Calculated properties

Task: estimate the r2SCAN with HSE06 band edges result for Bi deposited on CdZnTe2 (001) (remark: this method failed a lab check: a barrier's change between two contacts on one III–V crystal; this method failed a lab check: a barrier's change between two nitrides or other such compounds on Si or Ge).
Answer: electron injection barrier 0.968 eV and hole injection barrier 0.509 eV

Task: estimate the r2SCAN+rVV10 with HSE06 band edges result for tetragonal BaTiO3 (110) covered by rhombohedral PdCoO2 (01-12) (remark: this method failed a lab check: a barrier's change between two metals on one substrate).
Answer: electron injection barrier 0.201 eV and hole injection barrier 3.08 eV

Task: estimate the r2SCAN+rVV10 with HSE06 band edges result for the brookite-type TiO2 (110)–CuAu (101) interface.
Answer: electron injection barrier 0.491 eV

Task: estimate the r2SCAN with HSE06 band edges result for Rh2Si deposited on InAs (110) (remark: this method failed a lab check: a barrier's change between two contacts on one III–V crystal; this method failed a lab check: a barrier's change between two nitrides or other such compounds on Si or Ge).
Answer: electron injection barrier -0.531 eV and hole injection barrier 0.781 eV

Task: estimate the r2SCAN+rVV10 with HSE06 band edges result for the CaF2 (111)–Zn (0001) interface.
Answer: electron injection barrier 3.56 eV

Q: What does r2SCAN+rVV10 with HSE06 band edges give for the GaPO4 (01−12)–Au (001) interface?
A: The electron injection barrier is 2.59 eV.

Q: What does r2SCAN+rVV10 with HSE06 band edges give for Fm-3m InTe(111) on P2/c GdTaO4(001) (remark: this method failed a lab check: a barrier's change between two metals on one substrate; 4f levels left out)?
A: The electron injection barrier is 1.49 eV and the hole injection barrier is 4.11 eV.

Q: What does r2SCAN+rVV10 with HSE06 band edges give for I4/mcm W2B(101) on P63mc AlN(11-20) (remark: this method failed a lab check: a barrier's change between two metals on one substrate)?
A: The electron injection barrier is 2.46 eV and the hole injection barrier is 3.19 eV.

Q: What does r2SCAN+rVV10 with HSE06 band edges give for cubic Ca2Nb2O7 (110) covered by rhombohedral PtCoO2 (0001) (remark: this method failed a lab check: a barrier's change between two metals on one substrate)?
A: The electron injection barrier is 1.09 eV and the hole injection barrier is 1.84 eV.

Task: estimate the r2SCAN+rVV10 with HSE06 band edges result for monolayer MoSi2N4 on Fe(110) (remark: this method failed a lab check: a barrier's change between two contacts, against spectra).
Answer: electron injection barrier 0.327 eV and hole injection barrier 2.05 eV

Q: What does r2SCAN+rVV10 with HSE06 band edges give for Cmce CoGe2(201) on F-43m GaP(110) (remark: this method failed a lab check: a barrier's change between two metals on one substrate)?
A: The electron injection barrier is 1.02 eV and the hole injection barrier is 1.19 eV.

Q: What does r2SCAN+rVV10 with HSE06 band edges give for single-layer ZrSe2 contacted by Ir (111) (remark: the sheet didn't stay whole; this method failed a lab check: a barrier's change between two contacts, against spectra)?
A: The electron injection barrier is 0.516 eV and the hole injection barrier is 0.526 eV.

Q: What does r2SCAN+rVV10 with HSE06 band edges give for Fm-3m Au(111) on R-3m RbSmSe2(10-14), fit 2 (remark: this method failed a lab check: a barrier's change between two metals on one substrate; 4f levels left out)?
A: The electron injection barrier is 1.07 eV and the hole injection barrier is 1.44 eV.

Task: estimate the r2SCAN with hybrid band edges result for amorphous Ta1O2.14N0.24 on 4H-SiC (remark: a learned potential made the glass; this method failed a lab check: barrier for electrons).
Answer: conduction band offset of Ta1O2.14N0.24 with respect to 4H-SiC 0.179 eV

Q: What does r2SCAN+rVV10 with HSE06 band edges give for rhombohedral AlF3 (10-14) covered by cubic HfIr3 (110) (remark: this method failed a lab check: a barrier's change between two metals on one substrate)?
A: The electron injection barrier is 2.99 eV and the hole injection barrier is 7.75 eV.

Task: estimate the r2SCAN+rVV10 with HSE06 band edges result for triclinic HfZrO4 (110) [baddeleyite (110)] covered by cubic Al (100), fit 4 (remark: this method failed a lab check: a barrier's change between two metals on one substrate).
Answer: electron injection barrier 1.10 eV and hole injection barrier 4.27 eV